Simulation summary

Within HSE06 (partly with r2SCAN force constants) + T-matrix and Boltzmann transport, a Ce atom occupying a Ga lattice site in GaN (charge +1, no free-carrier scattering, 1e20 defects/cm³) (remark: the same calculation in r2SCAN missed its lab check on dopants that give free carriers; the defect's scattering is probably a little low) is found to have an average phonon-defect relaxation rate 1/τ at 1 THz, force-constant change only of 0.32 ns⁻¹, an average phonon-defect relaxation rate 1/τ at 1.5 THz, force-constant change only of 1.9 ns⁻¹, an average phonon-defect relaxation rate 1/τ at 2 THz, force-constant change only of 7.8 ns⁻¹, an average phonon-defect relaxation rate 1/τ at 3 THz, force-constant change only of 140 ns⁻¹, an average phonon-defect relaxation rate 1/τ at 4 THz, force-constant change only of 86 ns⁻¹ and an average phonon-defect relaxation rate 1/τ at 6 THz, force-constant change only of 38 ns⁻¹.
a polar tetragonal (P4mm) BaTiO<sub>3</sub>(001) slab between the (001) faces of two short-circuited platinum electrodes (17 cation planes thick, ending in BaO, fcc Pt strained to fit the film, abrupt single-domain model, with Ca in place of all the outermost cations at its top interface, polarized away from the top interface) was studied in TASK on r2SCAN+rVV10 geometries (remark: not checked against measurements), where its n-type Schottky barrier shift at the top interface with respect to the stoichiometric case equals 0.36 eV.
Within HISS, Al on Si's site next to C on Si's site in β-Si3N4 (P63/m) (net spin 1 μB at charge -2 and 0 μB at charge -3) (remark: the pair isn't bound at some charges; such values missed their lab check) is found to have an E(q = -2, R<sub>eq</sub> of q = -3) − E(q = -2, R<sub>eq</sub> of q = -2) of 2.08 eV, a Huang–Rhys factor in charge state -2, starting from the geometry of charge state -3 of 39, a ħω_eff, charge state q = -2, along the -2/-3 configuration coordinate of 51 meV, an E(q = -3, R<sub>eq</sub> of q = -2) − E(q = -3, R<sub>eq</sub> of q = -3) of 1.97 eV, a Huang–Rhys factor in charge state -3, starting from the geometry of charge state -2 of 22 and a ħω_eff, charge state q = -3, along the -2/-3 configuration coordinate of 85 meV.
A Br atom occupying an As lattice site in AsIn (charge +2, no free-carrier scattering, 1e20 defects/cm³, 300 K, relaxation-time approximation) was studied in PBEsol (partly with r2SCAN force constants) + T-matrix and Boltzmann transport (remark: the same calculation in r2SCAN missed its lab check on dopants that give free carriers; the defect's scattering is probably a little low; the host's gap nearly or wholly closes in this functional), where its cut-off frequency below which phonon modes account for 50% of the lattice heat conduction equals 0.81 THz and its phonon mean free path ℓ at which the normalised accumulated κ is 50% equals 340 nm.
an O vacancy near the interface of SiO<sub>2</sub> on relaxed Si<sub>0.25</sub>Ge<sub>0.75</sub>(001) (0.1 Å into the Si0.25Ge0.75 from interface 1, total charge 0, reaction: Si-Si + H2 → Si-H + H-Si) was studied in r2SCAN + harmonic transition-state theory (remark: one path at one site in one model; may include a change elsewhere in the stack; only H's modes are counted; no tunnelling; not checked against measurements), where its KIE (k<sub>H</sub>/k<sub>D</sub>) of the reverse reaction at 125 °C equals 2.3 and its KIE (k<sub>H</sub>/k<sub>D</sub>) of the reverse reaction at 400 °C equals 1.8.
The etch step (*Si)(*SiF)2SiF + F2(g) → (*SiF)2SiF2 + *SiF (F2 breaking the Si-Si back bond) on Si(110) surface with each topmost Si atom bonded to one F atom (1.25 nm² cell) was studied in HSE06-D3(BJ)//r2SCAN+rVV10 (remark: not checked against measurements), where its reaction energy from separated reactants to product equals -7.04 eV.
Within PBE0-D3(BJ)/SMD//B3LYP-D4, Si(OH)<sub>3</sub>-OSi(CH<sub>3</sub>)<sub>3</sub> (cluster model of a silylated oxide or low-k film) undergoing Si-O bond cleavage by HF in water (3 further explicit waters, etchant at 1 mol/L, associative path) (remark: this method missed its lab check) is found to have a free energy of the pre-reaction complex with respect to the isolated reactants at 25 °C of 11.8 kJ/mol, a relative Gibbs free energy of TS1 (Si-F bond forming and 2 H transfers, 25 °C, separated reactants set to zero) of 62.9 kJ/mol, a Gibbs free energy of the first intermediate (adduct) relative to the separated reactants at 25 °C of 53.5 kJ/mol, a free energy of intermediate 2 (an adduct) with respect to the isolated reactants at 25 °C of 40.1 kJ/mol, a Gibbs energy ΔG of the Si–O bond-breaking transition state TS3 at 25 °C referenced to infinitely separated reactants of 46.9 kJ/mol and a Gibbs free energy change from the separated reactants to the product complex at 25 °C of 11.0 kJ/mol.
The ligand transfer F* + Al(CH3)3 → CH3* + AlF(CH3)2, which hands CH3 to a top Al atom (originally bonded to 5 F) on α-AlF<sub>3</sub>(01-12), 5c site (1.92 nm² cell) was studied in rev-vdW-DF2//r2SCAN+rVV10 (remark: not checked against measurements), where its energy of the lowest-energy bound state located relative to the separated reactants equals -2.11 eV and its energy of the separated products relative to the most strongly bound state found equals 2.73 eV.
the gas-phase ligand-exchange reaction SiBr<sub>4</sub> + SiH<sub>2</sub>Cl<sub>2</sub> → SiHBr<sub>3</sub> + SiHBrCl<sub>2</sub> was studied in ωB97M-V//ωB97X-D3(BJ) (remark: not checked against measurements), where its activation enthalpy at 298 K relative to the separated reactants on the singlet surface equals 180.2 kJ/mol.
Within r2SCAN+rVV10, the reaction N-H* + InMe3 → N-InMe2* + CH4 (first ligand exchange) on θ-TaN(0001), with a full layer of NH in the places of the next N (0.89 nm² cell) (remark: not checked against measurements; a structure isn't fully relaxed; its electronic state is in doubt) is found to have an E(adsorbed products) − E(separated reactants), before desorption of -1.52 eV and a desorption energy of the gaseous product of 0.19 eV.
A surface O atom (bonded to H and 2 Zr; 0.1 Å above the adsorbate-free surface's top heavy atom) beside reacted H2Se (split into HSe (on Zr) and H (on O)) on clean monoclinic ZrO<sub>2</sub>(-111) surface (coverage 0.75 per nm²) was studied in r2SCAN ΔSCF on r2SCAN+rVV10 geometries (remark: its lab check passed, but had no case like this; other products may be lower), where its O 1s BE (vs. E<sub>vac</sub> of the adsorbate-free surface, one-point calibration to experiment) equals 536.69 eV, its O 1s binding energy shift relative to the substrate peak equals 1.55 eV, its O 1s CLS in the initial-state approximation, relative to the substrate peak equals 0.39 eV and its ΔBE_final(O 1s) vs. substrate peak equals 1.16 eV.
Within r²SCAN, a near-interface Ge dangling bond with three Ge back-bonds at GeO<sub>2</sub>/Ge(001) (1.5 Å into the Ge from interface 2, total charge 0, reaction: Ge-H + H′2 → Ge-H′ + HH′) (remark: one path at one site in one model; only H's modes are counted; not checked against measurements) is found to have a ZPE(TS) − ZPE(initial state), H isotope of -0.024 eV, a ZPE(TS) − ZPE(initial state), D isotope of -0.017 eV, a zero-point vibrational energy correction to the reverse activation barrier, ordinary hydrogen (¹H) of -0.019 eV, a zero-point correction to the reverse barrier with deuterium of -0.014 eV, a zero-point energy correction to the reaction energy, with hydrogen of -0.004 eV and a reaction-energy shift from zero-point motion for ²H of -0.003 eV.
the reaction cyclo[CH2CH2CH2CH2CH2CH2]* → cyclo[CH2CH2CH2CH2CH2CH]* + H* on Al/Ru-terminated RuAl(110) was studied in harmonic transition-state theory on RPBE//rev-vdW-DF2, where its log10 k<sub>b</sub> (s⁻¹ per site, unit coverages) at 300 °C equals 9.6 and its log10 γ at 300 °C, γ = reaction probability per gas-surface collision equals -11.9.
the step in which adsorbed Al(CH<sub>3</sub>)<sub>2</sub>Cl<sub>2</sub> and adsorbed TiCl<sub>3</sub> react to give adsorbed Ti(CH<sub>3</sub>)Cl<sub>3</sub> and adsorbed Al(CH<sub>3</sub>)Cl<sub>2</sub> on Al-terminated Al<sub>3</sub>Ti(110) was studied in r2SCAN+rVV10//rev-vdW-DF2 (remark: this method puts whole depositions too far uphill; may include the slab's own magnetism), where its ΔE<sub>rxn</sub> (species adsorbed separately) equals -0.72 eV.
Within r2SCAN+rVV10//rev-vdW-DF2, CH<sub>3</sub>CCH* dissociating to CH<sub>3</sub>CC* + H* on Al/Cu-terminated θ-CuAl<sub>2</sub>(101) (remark: the same calculation in rev-vdW-DF2 missed its lab check) is found to have an activation barrier relative to the adsorbed reactant of 1.72 eV and an energy of the activated complex relative to the reactant in the gas phase of -0.41 eV.
A Cr atom occupying an Al lattice site in alpha-Al<sub>2</sub>O<sub>3</sub> (charge +2, spin 1/2, about C1 symmetry, nucleus: Al with 6 O at 1.84 to 1.95 Å, 3.3 Å from the atom with the most spin) was studied in PBEsol on HSE06 geometries, where its aluminum-27 nuclear quadrupole coupling eQV_zz/h equals 2.76 MHz and its net unpaired spin inside the atomic Voronoi polyhedron equals 0.004 electrons.
Zr solute at the Σ9(221)[1-10] STGB in fcc Rh (substituting on the most open Rh site, one solute atom per 0.87 nm²) was studied in r²SCAN (remark: this method missed its lab check), where its E<sub>seg</sub> relative to a substitutional site in bulk Rh (negative if bound) equals -0.41 eV.
Within DD-PBE0 on HSE06 geometries, a Pd atom occupying an Al lattice site in AlN (charge -2, spin 1/2, about Cs symmetry, nucleus: Pd with 4 N at 2.15 to 2.31 Å, part of the defect and with the most spin) is found to have a net unpaired spin inside the atomic Voronoi polyhedron of 0.714 electrons.
A Ta atom occupying a Sc lattice site in bixbyite O<sub>3</sub>Sc<sub>2</sub> (on the 24d site with 6 O neighbours at a mean 2.12 Å) was studied in r²SCAN, where its d<sub>NN</sub>(Ta–O) at q = -3 equals 2.00 Å and its Ta dopant offset from the lattice site at q = -3 equals 0.52 Å.
W on C's site in 4H-SiC (P63mc) (4H polytype, hexagonal (h) C site, charge +2, W relaxed off the site, like an interstitial beside a vacancy, no free-carrier scattering, averaged over directions) was studied in HSE06 (partly with r2SCAN force constants) + T-matrix and Boltzmann transport (remark: the same calculation in r2SCAN missed its lab check on dopants that give free carriers; the defect's scattering is probably a little low; from a small supercell, whose images affect the defect strongly), where its threshold defect concentration (10% decrease in lattice thermal conductivity κ<sub>lat</sub>, 300 K) equals 6.3e+17 cm⁻³ and its threshold defect concentration (50% decrease in lattice thermal conductivity κ<sub>lat</sub>, 300 K) equals 1.1e+19 cm⁻³.
C on O's site next to Y on Hf's site in monoclinic HfO2 (P21/c) (charge +3, on the O site with 3 Hf at 2.04 to 2.14 Å, atom: O with 1 C at 1.29 Å, 1 Hf at 2.16 Å and 1 Y at 2.35 Å, 1.3 Å from the defect) was studied in HSE06 ΔSCF on r2SCAN geometries (remark: such values missed their lab check), where its O 1s binding energy shift with respect to the corresponding site in the pristine bulk equals 3.59 eV and its O 1s core-level binding energy shift relative to the average over O sites in the perfect crystal equals 3.33 eV.
Co<sub>i</sub> migration in c-AsB (path: the lowest for long-range travel, charge +1) was studied in HSE (remark: not checked against measurements), where its activation barrier for hopping equals 2.02 eV, its activation volume for migration (positive when the barrier increases with pressure) equals 3.8 Å³, its lowest slope of migration energy vs. tensile biaxial strain in the (001) plane among hop orientations equals -61 meV/%, its rate of change of the diffusion barrier with equibiaxial tensile strain in the (001) plane, highest value over orientations equals -45 meV/%, its minimum strain derivative of the migration barrier over orientations, uniaxial stress along [110] (tensile strain positive) equals -80 meV/% and its upper limit over orientations of the slope of hopping barrier versus tensile strain, uniaxial loading along [110] equals 28 meV/%.
Within HISS, a Si dangling bond (backed by two N and one O) near the interface of SiO2 on Si3N4 (0.7 Å into the amorphous Si3N4 from interface 2, total charge +1, reaction: Si-H → bare Si + H on a nearby anion) (remark: one path at one site in one model; the reactants have a lower arrangement; not checked against measurements) is found to have an energy of the initial state relative to the neutral passivated site alone and a hole at the valence edge of amorphous Si3N4 of -0.34 eV.
An O atom (neighbours Zn at 1.98 Å (which has 4 O), Zn at 1.99 Å (4 O), Zn at 2.01 Å (4 O), In at 2.18 Å (3 O); 1.54 Å from the defect) at an O vacancy (charge 0; the missing O was bonded to 1 In, 1 Ga and 2 Zn; nearest metals In at 1.6 Å, Ga at 1.9 Å, Zn at 2.1 Å, Zn at 2.1 Å and Zn at 3.5 Å) in amorphous In-Ga-Zn oxide (In:Ga:Zn = 1:3:6) was studied in HSE06 on r2SCAN geometries (remark: such values missed their lab check; a learned potential made the glass; the sign means little, as η is near 1), where its ¹⁷O QCC (C_Q) equals 1.84 MHz and its η<sub>Q</sub> equals 0.98.
A free-standing 0.47 nm diameter [010] nanowire of orthorhombic PdSi (Pnma) (4 atoms per repeat, as Pd2Si2) was studied in PBEsol on rescaled r2SCAN geometries (remark: this method missed its lab check on elements' work functions; counted from a Fermi level inside its gap), where its Φ equals 4.63 eV.
the reaction Si<sub>3</sub>H<sub>8</sub>(a) + I(a) → SiH<sub>3</sub>SiH<sub>2</sub>SiH<sub>2</sub>(a) + HI(a) on Si-terminated (112) tetragonal MoSi<sub>2</sub> precovered to 5.6 I per nm² (1.24 nm² cell) was studied in r2SCAN+rVV10//rev-vdW-DF2 (remark: the same calculation in rev-vdW-DF2 missed its lab check on clean surfaces' barriers; the barrier may be far too high, as the path may not begin at the reactant's lowest pose; the surface itself rearranges; the layer rearranges into a higher form than its reference, and a lower one may exist; the search may have missed a lower arrangement of the layer), where its transition-state destabilisation relative to the clean surface, both energies referenced to the gas (positive = less stable) equals 1.40 eV.
Within HISS, a vacancy of Ge in alpha-quartz GeO2 (P3121) (net spin 1 μB at charge -3 and 0 μB at charge -4) (remark: one charge is never the lowest (negative U); an unsure charge correction) is found to have a ΔQ (-3/-4) of 10.25 amu^½ Å and a largest atom displacement on changing charge state, -3/-4 of 0.81 Å.
Within RPBE//r2SCAN+rVV10, a rearranged form of bare C54-TiSi2(001), after adsorbing 7.7 O per nm² (1.57 nm² cell) (remark: a rebuilt layer, which a real surface needn't reach) is found to have a surface work function of 4.61 eV and a change in work function from the unmodified surface of 0.31 eV.
hydrolytic Si–O scission aided by H<sub>3</sub>PO<sub>4</sub>(aq) in the Si(CH<sub>3</sub>)<sub>3</sub>-OH cluster representing a low-k SiCOH dielectric (3 further explicit waters, etchant at 1 mol/L, associative path) was studied in ωB97M-V/SMD//B3LYP-D4 (remark: this method missed its lab check), where its free energy of the pre-reaction complex with respect to the isolated reactants at 25 °C equals 24.8 kJ/mol, its activation free energy ΔG‡ from the isolated reactants to TS1 at 25 °C (H transfer with formation of the Si-O bond) equals 76.7 kJ/mol, its free energy of the adduct intermediate relative to the isolated reactants at 25 °C equals 76.6 kJ/mol and its Gibbs free energy change from the separated reactants to the product complex at 25 °C equals 12.3 kJ/mol.
Within ωB97X-D3(BJ), the gas-phase protolysis Mo((CH3)3CN)2Cl2 + N2H4 → Mo((CH3)3CN)2(NH2NH)Cl + HCl is found to have a Δ<sub>r</sub>S(298 K, 1 bar) of -30.3 J/(mol K) and a zero-point vibrational energy contribution to the heat of reaction of -10.6 kJ/mol.
HfO<sub>2</sub> (polar orthorhombic, No. 29) doped with Al and Mo on 6.25% and 3.12% of the cation sites respectively (stress-free, one quasi-random Hf29Al2MoO64 cell) was studied in r2SCAN+rVV10, where its volume/cation equals 32.80 Å³ and its d<sub>polar</sub>, anion average, referenced to fluorite sites equals 0.252 Å.
Within RPBE//r2SCAN+rVV10, the ligand transfer F* + AlCl(CH3)2 → CH3* + AlFCl(CH3), which hands CH3 to a top Sc atom (originally bonded to 5 F; already with 2 CH3 in place of as many F) on fivefold-coordinated site on ScF<sub>3</sub>(100) (1.62 nm² cell) (remark: r2SCAN+rVV10 missed its lab check on barriers; a lower path may exist) is found to have a forward activation barrier starting from the adsorbed reactant of 2.09 eV and a ΔE<sub>TS</sub> (relative to the separated reactants) of 1.11 eV.